Calculated properties

1. Nb<sub>7</sub>LaO<sub>19</sub> (space group P321): r²SCAN static dielectric constant ε<sub>0</sub> 72.6
2. Sr6TeSe3S2 (space group C2/m): r2SCAN and r2SCAN+rVV10 static dielectric constant ε<sub>0</sub> 10.8